{"compound": "rhombohedral InAuAg3La", "space_group": "R3m", "method": "PBE0-1/3", "remark": "doubtful: it includes the strain energy of another functional's geometry", "ΔE_mix vs. F-43m LaAg4In and F-43m LaAu4In [meV atom⁻¹]": -20.44}